hexagonal TiTaInC (space group #187) / PET-OMAD-S (machine-learned potential) / formation energy -0.65 eV per atom
monoclinic Na2YScS4 (space group #10) / GGA-PBEsol / formation energy -1.84 eV per atom
tetragonal TiTaAl6 (space group #123) / PET-MAD-S 1.6 (machine-learned potential) / formation energy -0.41 eV per atom
BaSrPtGe (space group R3m) / LDA / formation energy -0.70 eV per atom
tetragonal Au3Li (space group #123) / r2SCAN+SOC / formation energy -0.27 eV per atom
hexagonal NbCoAg (space group #194) / MACE-MPA-0 (machine-learned potential) / formation energy 0.31 eV per atom
tetragonal SrZn2GaSi (space group #107) / r²SCAN / formation energy -0.40 eV per atom
Sc2Fe3Ir (space group R-3m) / SevenNet-l3i5 (machine-learned potential) / formation energy -0.49 eV per atom
WTiRu2C4 (space group Pmm2) / r²SCAN / formation energy 0.02 eV per atom
orthorhombic BaSr3SiGe3 (space group #25) / MS-PBEl (remark: doubtful: it includes the strain energy of another functional's geometry) / formation energy -0.56 eV per atom
trigonal TaReS3Se (space group #156) / revTPSS (remark: doubtful: it includes the strain energy of another functional's geometry) / formation energy -0.59 eV per atom
Tl2SiSe3 (space group P-1) / r²SCAN / formation energy -0.57 eV per atom